Task: estimate the PBEsol ΔSCF on HSE06 geometries result for a Si atom (bonded to 2 O at 1.61 to 1.63 Å and 2 Si at 2.32 to 2.35 Å; 2.3 Å from the defect's centre; 1.3 Å into the Si from the interface) at a regular Si-Si bond with added H (charge 0; spin moment 1 μB; 1.8 Å into the Si from the interface) in a stack of SiO2/Si(001) stack (structure 2) (remark: atoms' shifts narrowly missed their lab check; one small model of the interface; the mean of any spin-split line; atoms move off their sites; the passivant doesn't stay bonded at the defect; the named bond stays whole, and another breaks; the frozen core made Si's shifts 12% too large in test molecules).
Answer: core-level Si 2p binding-energy shift (relative to the same atom without the defect) -0.17 eV